Simulation summary

Ge4SSe2Te (Cm) | GLLB-SC | calculated bandgap energy 1.07 eV
Zr2N2O (Cc, No. 9), on the lattice of Ti2N2O | revTPSS | calculated bandgap energy 2.11 eV
In2GaSb3 (Pm), +3% uniaxial strain along [001], other dimensions held | GGA-PBE | calculated bandgap energy 0.00 eV
Hf2S3Se (P3m1, No. 156), +3% biaxial strain in the (0001) plane | HSE | calculated bandgap energy 1.64 eV
hexagonal lithium antimonide | LDA (VWN) | calculated bandgap energy 0.44 eV; vs experiment: band gap 1.0 eV (α, Na3As type, thermal gap, approximate)
Ba2TiSnO6 (P4/mmm, No. 123), on the lattice of Pb2TiSnO6 | revPBE | calculated bandgap energy 1.98 eV
TaNbP2 (P3m1, No. 156) | LAK | calculated bandgap energy 0.00 eV
Sr2RuSnO6 (C2/m, No. 12) | SCAN | calculated bandgap energy 0.00 eV